{"compound": "CaZn2Al2", "space_group": "I4/mmm", "system": "neutral Ca monovacancy, 25-atom cell, from the pure elements", "method": "LDA", "remark": "doubtful: it includes the strain energy of another functional's geometry", "formation enthalpy [eV]": 3.5}
{"compound": "Pb2STe", "space_group": "P-1", "system": "neutral Pb monovacancy (next to 3 S and 3 Te), 32-atom cell, from the pure elements", "method": "HSE06", "remark": "doubtful: it includes the strain energy of another functional's geometry", "formation enthalpy [eV]": 2.3}
{"compound": "Sc5As4Se", "space_group": "Immm", "system": "neutral Sc vacancy (site 2 of 3), 30-atom cell, from the pure elements", "method": "r²SCAN+D3(BJ)", "formation enthalpy [eV]": 4.7}
{"compound": "Zr3Co8Ni", "space_group": "Cm", "system": "neutral Zr monovacancy (next to 12 Co and 4 Zr), 36-atom cell, from the pure elements", "method": "SOGGA", "remark": "doubtful: it includes the strain energy of another functional's geometry", "formation enthalpy [eV]": 3.7}